DFT results

| crystal | system | functional | remark | projectile–nearest-atom separation at 1.3 fs [Å] | projectile–nearest-atom separation at 24 fs [Å] | projectile–nearest-atom separation at 44.4 fs [Å] | projectile–nearest-atom separation at 64.9 fs [Å] | projectile–nearest-atom separation at 85.6 fs [Å] | projectile–nearest-atom separation at 107.9 fs [Å] |
|---|---|---|---|---|---|---|---|---|---|
| clean Pt(111) | one impact of a neutral 6.8 eV Xe atom, 45° off normal, 0 K slab, initial line of flight 1.37 and 0.74 Å from two Pt atoms of the top layer, depth z positive into the slab from the outermost host atom | r2SCAN molecular dynamics | one trajectory, not a mean | 4.45 | 4.00 | 3.67 | 3.21 | 2.64 | 2.20 |